With HSE06 hybrid DFT, we obtain for an O vacancy holding one H in amorphous In-Zn oxide (In:Zn = 1:2) (remark: a learned potential made the glass; not checked against measurements; in r2SCAN it would probably ionise first at some sites) a standard deviation over sites of the lowest single-hop barrier (charge +1, from H on metal to a hydroxyl) of 0.47 eV and a standard deviation over sites of the lowest single-hop barrier (charge +1, H moves among the metals) of 0.70 eV.
With rev-vdW-DF2 on r²SCAN+rVV10 geometries, we obtain for the reaction Si-N + H2O → Si-OH + H-N of one molecule with one Si-N bond in amorphous phase of Si4O5N2 (3-bond average, typical sites) (remark: barely checked against measurements; a learned potential made the glass; probably about 0.2 eV too low, to judge by coupled cluster on molecules; at some sites the attacked bond doesn't fully break; at some sites a higher saddle may lie on the way; at some sites it includes the molecule's move from another atom, where it may react more easily) an activation barrier (from the molecule's lowest state beside the bond) of 1.87 eV.